First-principles data

MnNaKSi$_{4}$O$_{10}$ [P$\bar{1}$, no. 2] by r²SCAN+U and HSE06 => static k value 6.0
Sr5SeS4 [C2/m], at 300 K by r²SCAN+rVV10 => lattice thermal conductivity κ$_{L}$ 7.7 W m-1 K-1, isotopically pure κ$_{ph}$ 7.8 W m-1 K-1, lattice thermal conductivity at a crystallite size of 100 nm 4.5 W m-1 K-1, lattice thermal diffusivity 5.5 mm²/s, C$_{V}$ per unit volume 1.41 MJ/(m³ K), heat-capacity-weighted anharmonic phonon linewidth as a percentage of frequency 1.0